Calculated properties

KTl2YCl6 (Fm-3m, cubic) was studied in r2SCAN0, where its net magnetic moment μ equals 0.00 μB/atom.
Sr3IrI3 (I4_132, cubic) was studied in r2SCAN+rVV10, where its net magnetic moment μ equals 0.00 μB/atom.
Within r2SCAN+rVV10, PdCl3 (palladium(III) chloride) (P2_1/c, monoclinic) is found to have a net magnetic moment μ of 0.00 μB/atom.
Within r2SCAN, CsTlHfF6 (P3m1, trigonal) is found to have a net magnetic moment μ of 0.00 μB/atom.
Sc3TiVSi5 (Ama2) was studied in PBE, where its net magnetic moment μ equals 0.00 μB/atom.
Within r2SCAN, LiNiCuGe (F-43m, cubic) is found to have a net magnetic moment μ of 0.00 μB/atom.
Within r2SCAN+U, K2Co2O5 (R-3m, rhombohedral) is found to have a net magnetic moment μ of 0.00 μB/atom.
Within r2SCAN, Ti2Mn2AlC3 (P6_3/mmc, hexagonal) is found to have a net magnetic moment μ of 0.00 μB/atom.